Calculated properties

formula	functional	ideal work of separation (W_sep) [J/m²]	shortest interfacial contact distance [angstrom]	interface dipole [eV]
Ia-3 Ho2O3(110) on Fm-3m SrF2(110)	r2SCAN+rVV10	1.05	2.24	0.41